First-principles data

crystal & symmetry & case & functional & ΔE$_{f}$ [eV per atom] & expt. \\
\hline
SrW5Si3 & P4mm & - & r2SCAN & -0.1 & - \\
β-SeO2 & Pmc21 & - & r2SCAN+rVV10 & -0.7 & SeO2 (P42/mbc): formation enthalpy = -225.35 kJ/mol (298 K) \\
Ta$_{2}$O$_{7}$C & P$\bar{1}$, No. 2 & - & r2SCAN+rVV10 & -2.6 & - \\
CaMnSi (calcium manganese silicide) & P4/nmm, No. 129 & - & r2SCAN & -0.5 & - \\
LiLa$_{2}$V$_{3}$O$_{12}$C$_{2}$ & P$\bar{1}$, No. 2 & - & r2SCAN & -2.6 & - \\
CuHgF$_{8}$ (copper mercury fluoride) & P$\bar{1}$, No. 2 & - & r2SCAN & -1.1 & - \\
Ca$_{4}$TeSe$_{3}$ & R$\bar{3}$m, No. 166 & - & r2SCAN+rVV10 & -2.2 & - \\
FePd$_{2}$Se$_{2}$ (iron palladium selenide) & Ibam, No. 72 & - & OFR2 & -0.3 & - \\
Ni$_{3}$Mo$_{2}$N$_{4}$ (nickel molybdenum nitride) & Pc, No. 7 & - & r2SCAN & -0.2 & - \\
SnNiSb$_{2}$S$_{6}$ & P$\bar{3}$m1, No. 164 & - & r2SCAN+rVV10 & -0.3 & - \\
CoPdZrO$_{6}$ (cobalt palladium zirconium oxide) & P312, No. 149 & - & r2SCAN & -1.7 & - \\
Zn$_{2}$Au$_{2}$O$_{3}$ (zinc gold oxide) & P2$_{1}$/c, No. 14 & - & r2SCAN & -0.9 & - \\
GeSe2 & P21/c & - & r2SCAN+rVV10 & -0.3 & GeSe2 (phase not stated): formation enthalpy = -90 kJ/mol (298 K) \\
LaTiSbS6 & P-1 & - & r2SCAN+rVV10 & -1.2 & - \\
Y2ZrGeSe6 & P21/m & - & r2SCAN+rVV10 & -1.6 & - \\
Co$_{3}$TeO$_{5}$ & P$\bar{1}$, No. 2 & - & r2SCAN+U+rVV10 & -1.1 & - \\
SnGe$_{2}$ (tin germanide) & Imm2, No. 44 & - & r2SCAN & 0.0 & - \\
AuGaZrO$_{4}$ (gold gallium zirconium oxide) & C2/c, No. 15 & - & r2SCAN & -2.3 & - \\
Au$_{6}$Sb (gold antimonide) & R$\bar{3}$, No. 148 & no spin & r2SCAN+rVV10 & 0.1 & - \\
NbAs (niobium monoarsenide) & I4$_{1}$md, No. 109 & - & r2SCAN & -0.8 & - \\
LiNi2Fe2ScO4(BO3)2 & Pbam & - & r2SCAN+U & -2.2 & - \\
BaAl(BO$_{3}$)F$_{2}$ (barium aluminum borate difluoride) & P6$_{3}$/m, No. 176 & - & r2SCAN & -3.5 & - \\
SiTeSe & P2$_{1}$/c, No. 14 & - & r2SCAN+rVV10 & -0.3 & - \\
Ga$_{3}$Br$_{5}$ (gallium bromide) & P1, No. 1 & - & r2SCAN+rVV10 & -0.7 & - \\
MoVS$_{4}$F & P1, No. 1 & - & r2SCAN+rVV10 & -1.3 & - \\
Al$_{2}$ZrN$_{3}$ (aluminum zirconium nitride) & P6$_{3}$mc, No. 186 & - & r2SCAN & -1.4 & - \\
Mg-Ru compound MgRu & C222$_{1}$, No. 20 & - & r2SCAN & 0.0 & - \\
CsMg(BF4)3 & R-3 & - & r2SCAN & -3.3 & - \\
Ti-Mn-Fe-Sn compound Ti$_{2}$Mn$_{2}$FeSn & P$\bar{3}$m1, No. 164 & - & r2SCAN & -0.2 & - \\
Sr$_{2}$P (strontium phosphide) & I4/mmm, No. 139 & - & r2SCAN & -1.0 & - \\
Mn$_{2}$LaGeSi & I4mm, No. 107 & - & r2SCAN & -0.6 & - \\
Co-Sn compound Co$_{4}$Sn$_{5}$ & P2/m, No. 10 & - & r2SCAN & 0.1 & - \\